Mg1 Mo2 O6 (space group P4_2/mnm) was studied in r2SCAN meta-GGA, where its formation energy from the elements equals -2.31 eV/atom.